Computed values

Within r²SCAN on r²SCAN+rVV10 geometries, an N atom (in C9H24HfN3; bonded to 2 C and Hf; one of 3 alike) of the adsorbed product of the step Hf(NEtMe)4 → Hf(NEtMe)3* + NEtMe* on α-quartz SiO2(0001) with Si–O–Si bridges closing the surface and no hydroxyls (adsorbate coverage of 0.70 per nm²) (remark: the product may have lower forms) is found to have a Bader effective charge of nitrogen in the ground state of -1.32 e, a Bader charge of N with the core hole (hole charge included) of -1.20 e, an increase in the adsorbate's Bader electron population with the core hole (an overestimate of the charge transfer) of 0.11 and a full span of initial-state N 1s XPS shifts within the set of like atoms (highest − lowest) of 0.09 eV.